Formula & Symmetry & System & Theory & Ionization potential (IP) [eV] \\
\hline
(101) Cs2TeCl4I2 surface & I4/mmm & 12.5 Å film & HISS+SOC & 6.33 \\
cadmium tin antimonide CdSnSb2 & - & (110) thin film, about 14 Å thick & HSEsol & 4.91 \\
AgGaS2 & Pmn21 & (100) surface, 7.8 Å film & r²SCAN & 5.98 \\
cesium tin zinc telluride Cs2SnZn2Te4 & C2/m & (010) slab, 4.5 Å film & N12-SX & 4.47 \\
calcium peroxide (CaO2) & - & (001) thin film, about 14 Å thick, with Sr for the outermost Ca & HSE & 3.92 \\
strontium cobalt copper phosphide Sr2CoCuP2 & P-6m2 & (11-20) slab, 7.8 Å film & HSE & 3.37 \\
silver zinc aluminum selenide AgZn2AlSe4 & I-42m & (100) slab, 14.4 Å film & HSE & 6.36 \\
(100) ordered Cd0.2Zn0.8Se0.8Te0.2 surface & Imm2 & 8.2 Å film & GGA-PBEsol & 5.42 \\